GaAs, B–Ga complex (B(Ga)–Ga(As))
functional: HSE
remark: B_Ga–Ga_As can rearrange into a lower defect
binding energy Eb (positive means attraction) for B(Ga)^0 + Ga(As)^+ → (B(Ga)-Ga(As))^+: 0.54 eV
binding energy Eb (positive means attraction) for B(Ga)^0 + Ga(As)^0 → (B(Ga)-Ga(As))^0: 0.55 eV
binding energy Eb (positive means attraction) for B(Ga)^0 + Ga(As)^- → (B(Ga)-Ga(As))^-: 0.46 eV

4H-SiC, Ga–O complex (Ga(Si)–O(C))
functional: HSE
binding energy Eb (positive means attraction) for Ga(Si)^- + O(C)^2+ → (Ga(Si)-O(C))^+: 1.85 eV
binding energy Eb (positive means attraction) for Ga(Si)^- + O(C)^+ → (Ga(Si)-O(C))^0: 1.19 eV
binding energy Eb (positive means attraction) for Ga(Si)^- + O(C)^0 → (Ga(Si)-O(C))^-: 0.58 eV